Simulation summary

| Compound | Symmetry | System | Functional | Result |
|---|---|---|---|---|
| Sn2Pb2SSe2Te | #47 | - | LDA | highest Gamma-point phonon wavenumber of the calculated cell 189.3 cm^-1 |
| NiSnSb2 | #160 | - | PBE | Debye temperature from elastic wave velocities 126.3 K |
| Ca2Sn2SiGeO10 | #5 | - | PBEsol | mass per unit volume 4.771 g cm⁻³; mean NN distance 1.839 Å; lattice parameter a 6.743 Å; lattice constant b 9.014 Å; c 7.221 Å; lattice angle β of the conventional cell 113.5 degrees |
| W2Mo | Cmmm | (010) surface, 9.5 Å film | PBEsol | work function φ 4.11 eV |